Computed values

Within r2SCAN+rVV10, VP$_{2}$S$_{6}$ (P1, #1) is found to have an E$_{form}$ of -0.50 eV/atom.

Within r2SCAN, the Mg-Rh-Au-In compound Mg$_{3}$RhAu$_{2}$In$_{3}$ (P$\bar{6}$2m, #189) is found to have a resistivity at room temperature with current parallel to a of 12 μΩ-cm and a c-axis resistivity at room temperature of 25 μΩ-cm.

GeTaF$_{7}$ (P2$_{1}$, #4) was studied in r2SCAN+rVV10 and r2SCAN, where its peak center of the strongest Raman line equals 694 cm⁻¹, its area % of the strongest Raman peak equals 19, its scattering efficiency per unit path length and solid angle of the strongest Raman peak equals 67 ×10⁻⁹ per cm per sr, its combined scattering efficiency of all Raman-active modes equals 360 ×10⁻⁹ per cm per sr and its average high-frequency dielectric constant ε$_{∞}$ equals 2.78.

Within r2SCAN, YAlO$_{3}$ (yttrium aluminum oxide) (R$\bar{3}$c, #167) is found to have a phonon free energy F$_{ph}$(50 K) of 74 meV atom⁻¹, a phonon free energy F$_{ph}$(100 K) of 73 meV atom⁻¹, a phonon free energy F$_{ph}$(200 K) of 66 meV atom⁻¹, a phonon free energy F$_{ph}$(298 K) of 52 meV atom⁻¹, a phonon free energy F$_{ph}$(600 K) of -26 meV atom⁻¹ and a phonon free energy F$_{ph}$(1000 K) of -182 meV atom⁻¹.

Within r2SCAN+rVV10 and r2SCAN, CdZn2Te3 (Cc) (remark: signs depend on the cell's orientation) is found to have a piezoelectric strain coefficient d$_{31}$ of -0.2 pC/N, a piezoelectric strain coefficient d$_{32}$ of 0.1 pC/N, a piezoelectric strain coefficient d$_{33}$ of 0.2 pC/N and a piezoelectric strain coefficient d$_{35}$ of 0.1 pC/N.

HfNF (P2$_{1}$/c, #14) (evaluated at temperature T = 300 K) was studied in r2SCAN, where its cubic anharmonic force as a percentage of the harmonic force at classical thermal displacements equals 12, its percent 4-phonon contribution to τ⁻¹ of heat-carrying phonons equals 9 and its tunnelling contribution as a percentage of thermal conductivity equals 7.

NbRhGe (Pnma) was studied in r2SCAN with spin–orbit coupling (remark: The undoped crystal's own electrons and holes change the coefficient by 10 μV/K or more up to 10²¹ per cm³ at 300 K, up to 10²¹ at 600 K and up to 10²¹ at 900 K, and the second set's often at heavier doping and lower temperature too. Those values hang on the overlap, and on giving electrons and holes the same relaxation time. HSE06 gives these bands no gap), where its intrinsic Seebeck coefficient at room temperature equals 17 uV/K, its intrinsic Seebeck coefficient at 600 K equals 15 uV/K and its intrinsic Seebeck coefficient at 900 K equals 13 uV/K.

Within r2SCAN, MgTiN$_{2}$ (magnesium titanium nitride) (Pnma, #62) (evaluated at temperature T = 600 K) is found to have a median mean free path of heat carriers of 36 nm, a median group velocity of heat-carrying phonons of 4.8 km/s and a thermal-conductivity-weighted median phonon lifetime of 7.2 ps.

Within r2SCAN, ScMgZn2 (Fm-3m) is found to have a Drude plasma energy of 5.7 eV, a square root of the mean-square Fermi velocity of 0.82 ×10⁶ m/s, a spin-summed Fermi-level DOS of 0.32 per eV per atom, a total e–ph coupling constant of 0.26, a transport electron-phonon coupling constant of 0.27 and a phonon energy ħω where cumulative λ$_{tr}$(ω) reaches λ$_{tr}$/2 of 15 meV.

Within r2SCAN, the Ba-Zn compound BaZn$_{5}$ (Cmcm, #63) is found to have an averaged Ba self-IFC of 63 N/m and an averaged Zn self-IFC of 73 N/m.

Gd(SeO$_{3}$)Cl (Pnma, #62) was studied in r2SCAN (remark: without LO-TO splitting), where its highest-frequency Γ mode without LO–TO splitting equals 867 cm⁻¹.

Within r2SCAN with spin–orbit coupling, holes in La2SiO4(CN2) (P21/c) is found to have a 300 K Seebeck coefficient when doped to 1e+18 carriers per cubic centimeter of 680 uV/K, a 300 K Seebeck coefficient when doped to 1e+19 carriers per cubic centimeter of 482 uV/K, a 300 K Seebeck coefficient when doped to 1e+20 carriers per cubic centimeter of 286 uV/K and a 300 K Seebeck coefficient when doped to 1e+21 carriers per cubic centimeter of 108 uV/K.